First-principles data

wurtzite AlN (P63mc), Ga on Al's site next to a vacancy of Al, charge -1, spin 1, about C1 symmetry, nucleus: N with 3 Al at 1.87 to 1.89 Å, with the most spin by PBEsol on HSE06 geometries -> isotropic ¹⁴N hfcc 10.3 MHz, ¹⁴N dipolar HFCC A_dip (A∥ = A_iso + 2A_dip) 14.4 MHz, C_Q(¹⁴N) 4.10 MHz, Voronoi atomic spin population ρ 0.644 electrons
protolysis transition state (Al(C2H5)3 + CH3C(O)OH → Al(CH3C(O)O)(C2H5)2 + C2H6, gas phase), singlet path by ωB97X-D3(BJ) -> imag. freq. (abs. value) 852 cm-1, Hirshfeld fragment charge (first reactant) -0.08 e
gaseous MoCpMe, name: (cyclopentadienyl)(methyl)molybdenum by binary-encounter-Bethe (BEB) theory on G0W0 levels//ωB97X-D3(BJ) (remark: not checked against measurements) -> electron-impact ionisation rate coefficient for Maxwellian electrons at kT = 2 eV 2.3e-15 m³/s, electron-impact ionisation rate coefficient for Maxwellian electrons at kT = 3 eV 1.1e-14 m³/s, electron-impact ionisation rate coefficient for Maxwellian electrons at kT = 5 eV 5e-14 m³/s, electron-impact ionisation rate coefficient for Maxwellian electrons at kT = 10 eV 2e-13 m³/s
magnesia (Fm-3m), B replacing Mg complexed with B replacing Mg, charge +1, spin 1/2, about C2 symmetry, nucleus: Mg with 6 O at 2.00 to 2.15 Å and 1 B at 2.43 Å, 2.43 Å from the atom with the most spin, mean of 2 alike by HSE (remark: this charge is never the stable one; the isotropic part lacks core polarization) -> isotropic HFCC of magnesium-25 -1.05 MHz, ²⁵Mg axial hyperfine parameter b (A∥ = a + 2b) -0.16 MHz
rutile germania, Zn replacing Ge, charge 0, spin 1, about Cs symmetry by HSE -> summed spin population Σρ(Ge) -0.04 electrons, summed spin population Σρ(O) 1.88 electrons, summed spin population Σρ(Zn) 0.16 electrons
Mo(110) clean surface, reaction WF6 → WF5* + F* (dissociative adsorption), 1.12 nm² cell by rev-vdW-DF2//r²SCAN+rVV10 (remark: r2SCAN+rVV10 missed its lab check on barriers; a barrierless path may exist; a higher saddle may lie on the way; other bonds change too; the saddle covers only a later part of the step; the saddle covers only part of the step) -> E_a,rev 1.15 eV
F-modified Ge(100) (4.7 F atoms/nm² added to the clean p(2×2) buckled-dimer surface), recoil ejection of F from the surface, kick along the outward normal to the F atom, which has 1 F-Ge bond to the surface and is outermost, 1.28 nm² cell at 0 K by r²SCAN (remark: Bader's method divides the host's own bonds unreliably) -> average net atomic charge (Bader) per Ge atom bonded to it before the recoil is applied 0.65 e
H3O⁺-assisted cleavage of the Ge–Si bond by HF in water for the GeH(OH)2-SiH3 cluster model of SiGe, 3 further explicit waters, etchant at 1 mol/L, its parts already together, associative path by PBE0-D3(BJ)/SMD//B3LYP-D4 (remark: this method missed its lab check; ωB97M-V's barriers for Ge and SiGe are far above those from measured etch rates) -> Gibbs free energy barrier at 25 °C (largest rise from the reactants or any preceding minimum, including off-path minima) 167.8 kJ/mol, common logarithm of the transition-state theory (TST) rate per bond per second with 1 molar pre-associated etchant at 25 °C -16.6
intergranular diffusion of Mg along the Σ5 (210)[001] symmetrical tilt boundary in fcc Rh by r²SCAN (remark: this method missed its lab check) -> Q ∥ [001] (incl. any defect formation) 2.28 eV, Q ∥ [1-20] (incl. any defect formation) 2.56 eV, activation energy in the easiest direction minus the bulk value -1.31 eV, Q_gb,min − Q_bulk + E_seg -1.74 eV
beta-gallium(III) oxide, Sn replacing Ga complexed with interstitial O, charge 0, spin 1/2, on the Ga site with 6 O at a mean 2.00 Å, about C1 symmetry, nucleus: Ga with 5 O at 1.86 to 2.01 Å, 2.01 Å from the atom with the most spin by PBEsol on HSE06 geometries (remark: this charge is never the stable one; the isotropic part lacks core polarization) -> gallium-69 contact hyperfine constant -64.7 MHz, anisotropic part (A∥ − a_iso)/2 of the ⁶⁹Ga hyperfine interaction -0.97 MHz
monoclinic zirconium dioxide (P2_1/c), C in an interstitial position, net spin 1 μB at charge +3 and 0 μB at charge +2, in a metastable form at charge +2 by DD-r²SCAN (remark: one charge is never the lowest (negative U); the host also self-traps holes; such barriers missed their lab check, and real ones can be far lower) -> height of the crossing point above the initial-state minimum in the configuration coordinate diagram, hole capture at q = +2 0.21 eV, activation barrier for capture of a hole at charge +2, Marcus model 0.18 eV
rutile titania, Pd replacing Ti, charge +2, spin 1, about Cs symmetry, nucleus: Pd with 6 O at 1.94 to 1.97 Å, part of the defect, 1.94 Å from the atom with the most spin by HSE (remark: a lower, rearranged state exists) -> Voronoi atomic spin population ρ 0.131 electrons, s-orbital spin population in the atom's PAW sphere -0.002 electrons, p-orbital spin population in the atom's PAW sphere -0.005 electrons, N_d↑ − N_d↓ in the atom's PAW sphere 0.136 electrons, f-projected spin magnetization within the atom's PAW sphere 0.001 electrons
a-In-Ga-O (cation ratio In:Ga = 1:5), O atom (bonded to 3 Ga at 1.88 to 1.92 Å), defect-free, quenched sample 4 by HSE06 on r²SCAN geometries (remark: such values missed their lab check; a learned potential made the glass) -> NQCC C_Q for ¹⁷O 5.65 MHz
alpha-aluminum oxide (R-3c), Ta in an interstitial position, charge 0, spin 1/2, about C1 symmetry, nucleus: Ta with 6 O at 2.16 to 2.22 Å and 2 Al at 2.31 Å, part of the defect and with the most spin by DD-PBE0 on HSE06 geometries (remark: transition-metal guests' couplings missed their lab check; the orbital term is left out, and may be large; the isotropic part lacks core polarization) -> ¹⁸¹Ta anisotropic hyperfine parameter b (A∥ = a + 2b) 35.9 MHz
the reaction Ni(tmeda)Cl2* → Ni(CH3N(CH2)CH2CH2N(CH3)CH3)Cl2* + H* on Al/Ni-terminated NiAl(110) precovered with 7.3 CH3 per nm², 1.64 nm² cell, tmeda: tetramethylethylenediamine by harmonic transition-state theory on optB88-vdW//rev-vdW-DF2 (remark: the same calculation in rev-vdW-DF2 missed its lab check on clean surfaces' barriers; may be too fast, as any rise to the separated fragments isn't counted; further bonds break past the saddle) -> log10 of the forward rate coefficient in s⁻¹ at 200 °C 0.5, log10 of the forward rate coefficient in s⁻¹ at 300 °C 2.7, log10 of the forward rate coefficient in s⁻¹ at 400 °C 4.3
N on Si's site near the interface of SiO2 on Si0.75Ge0.25(001) strained to Si, 3.8 Å into the Si0.75Ge0.25 from interface 1 by r²SCAN (remark: one site in one model; shallow levels aren't counted) -> preferred charge state in the p-type limit (Fermi level at the Si0.75Ge0.25 VBM) 0.00 e, q (E_F at Si0.75Ge0.25 CBM) -1 e
a-InGaZnO (In:Ga:Zn = 1:3:2), random atom, defect-free by LAK ΔSCF on r²SCAN geometries (remark: not checked against measurements; a learned potential made the glass) -> O 1s BE shift vs. the defect-free film's O mean (average of 64 sites) 0.00 eV, lowest of 64 site-resolved oxygen 1s binding-energy shifts, with the oxygen mean in the defect-free film taken as zero -0.88 eV, O 1s core-level binding energy shift relative to the O average in the defect-free film (maximum over 64 sites) 0.95 eV, 1σ scatter in ΔE_B(O 1s) over 64 sites 0.40 eV, average O 1s binding energy of the 17 sites bonded to 2 Ga and 1 Zn minus the average for O in the defect-free film 0.20 eV, mean O 1s binding energy of the 7 sites bound to 3 Ga minus that of all O atoms in the defect-free film 0.45 eV
ZnO (P63mc), wurtzite structure, in uniaxial strain normal to (11-20), lateral lattice held by r²SCAN (remark: not checked against measurements; approximate; only a few wavevectors were tested) -> ideal strength (true stress, limited by elastic instability) 26.5 GPa, nominal tensile strain at the onset of instability 18.4 %
the gas-phase dissociative electron attachment e⁻ + Mn(OH)(hfac) → Mn(OH) + hfac⁻, hfac: hexafluoroacetylacetonato by B2GP-PLYP-D3(BJ)//ωB97X-D3(BJ) (remark: not checked against measurements) -> thermodynamic threshold (T = 0 K) 0.72 eV
surface reaction SiHF3_ads → SiF3_ads + H_ads on CoSi2(110), Co/Si termination by optB88-vdW//rev-vdW-DF2 (remark: not checked against measurements) -> reaction energy at infinite separation of the adsorbed species -0.65 eV
cobalt aluminide (Pm-3m), freestanding [110]-oriented nanowire, 1.74 nm in diameter,, 84 atoms per repeat, as Al42Co42 by r²SCAN on rescaled PBEsol geometries (remark: not checked against measurements) -> energy per atom relative to the bulk crystal at 0 K 0.443 eV per atom, (E − E_bulk)/A at 0 K (A the nominal surface area) 2.74 J/m^2
saddle point for the gas-phase GeH2Cl2 + BH3 → GeH3Cl + BH2Cl ligand-exchange reaction, singlet path by ωB97X-D3(BJ) -> imag. freq. (abs. value) 200 cm-1, Ge–B distance for the extra bond between the two reactants 2.59 Å, Ge–B Mayer BO (additional inter-reactant bond) 0.16, Hirshfeld fragment charge (first reactant) 0.19 e
hexagonal Ru (P6₃/mmc, no. 194), Al-F complex (substitutional Al and off-center substitutional F on two Ru sites), 96-site supercell, 1.86 Å apart, on lattice sites 2.65 Å apart, sharing 2 host neighbours, F beside 2 Ru by r²SCAN -> nearest F–Ru separation 2.19 Å, offset Δr(F) from the lattice site 0.96 Å
a-InGaZnO (In:Ga:Zn = 4:1:1), In atom (bonded to 6 O at 2.10 to 2.40 Å), defect-free, quenched sample 5 by HSE06 on r²SCAN geometries (remark: such values missed their lab check, which had only other elements; a learned potential made the glass) -> ¹¹⁵In NMR quadrupolar coupling parameter C_Q -118 MHz
vacant Ga site near the interface of Al2O3 on a GaAs(001) substrate with Ga termination, 0.8 Å into the GaAs from interface 1, the upper cation-terminated (001) face of GaAs against Al2O3, at a site bonded to 2 As + 2 O, Fermi level at the VBM of GaAs, against α-Ga by HSE (remark: one site in one model; includes a wider rearrangement of the stack; not converged with the cell's size; a hybrid's energy for a metal is a doubtful reference; not checked against measurements) -> E_f (q = +1) 3.08 eV
reaction SiH2Cl2* → SiH2Cl* + Cl* on Si-terminated IrSi(011) (axes b < a < c) precovered with 8.9 Cl per nm², 1.57 nm² cell by RPBE//rev-vdW-DF2 (remark: the layer rearranges into a higher form than its reference, and a lower one may exist; the clean surface's value is doubtful) -> E_TS(covered) − E_TS(clean), both relative to the gas phase 2.04 eV
an O vacancy near the interface of Al2O3 on Al0.25Ga0.75N(0001), 0.8 Å into the amorphous Al2O3 from interface 1, the Ga face, (0001), of Al0.25Ga0.75N against Al2O3, at a site bonded to 2 Al + 1 Ga by HSE (remark: one site in one model; a lower structure may be missing; this method missed its lab check) -> Fermi level position above the Al0.25Ga0.75N VBM where the stable charge state changes between +2 and 0 2.16 eV, trap depth below the Al0.25Ga0.75N conduction band edge, +2/0 transition 1.55 eV, (+2/0) charge transition level above the VBM of amorphous Al2O3 2.46 eV, (+2/0) charge transition level below the CBM of amorphous Al2O3 2.98 eV
clean InAs(110) surface, etch step CH3Cl(g) → CH3 (on 1 As) + Cl (on 1 In) (CH3Cl breaking its C-Cl bond), 1.57 nm² cell by r²SCAN+rVV10 (remark: charges from the smooth valence density) -> overall Bader (AIM) charge on the atoms of gas-phase origin at the TS geometry -0.21 e, total QTAIM charge of the gas-derived atoms with the reaction products adsorbed -0.81 e
breakdown of CH3OH* into CH3* and OH* on an Ir(111) surface carrying a preadsorbed O layer of 9.7 atoms per nm², 1.03 nm² cell by optB88-vdW//rev-vdW-DF2 (remark: not checked against measurements; the layer rearranges into a higher form than its reference, and a lower one may exist; the search may have missed a lower arrangement of the layer) -> reaction energy at infinite separation of the adsorbed species 0.74 eV
HZO (Pc), W replacing Hf complexed with an O vacancy, polar orthorhombic phase, Hf and Zr in alternate (001) planes, charge 0, spin 1, on the O site with 2 Hf and 2 Zr at a mean 2.19 Å, about C1 symmetry, nucleus: Zr with 6 O at 2.04 to 2.36 Å, 3.3 Å from the atom with the most spin by HSE (remark: hardly checked against measurements for such a metal; the isotropic part lacks core polarization) -> anisotropic component (A∥ − A_iso)/2 of the ⁹¹Zr hyperfine tensor 0.88 MHz
the aqueous cleavage of the Si-N bond of Si(NHSiH3)2(NH2)-NH2 (a cluster model of silicon nitride) by HF with HCl, 3 further explicit waters, etchant at 1 mol/L, its parts already together, an alternative to the lowest path found, associative path by r²SCAN-D4/SMD//B3LYP-D4 (remark: this method missed its lab check; ωB97M-V's Si-N barriers are far below those from measured etch rates) -> ΔG‡(25 °C, largest rise from reactants or any earlier minimum) 39.8 kJ/mol
non-crystalline Hf2Si2O5N2, reaction Hf-O + H2 → Hf-H + H-O of one molecule with one Hf-O bond, at one 2.33 Å bond picked as typical, with the attacked Hf bonded to 5 O and 2 N, and the leaving O to 1 Si and 2 Hf at angles of 87° and 108° to the bond by r²SCAN+rVV10 (remark: barely checked against measurements; a learned potential made the glass; probably about 0.2 eV too low, to judge by coupled cluster on molecules; the search is unsure in glasses with a metal; the attacked bond doesn't fully break) -> transition state energy E_TS (referenced to the free gas and pristine glass) 1.70 eV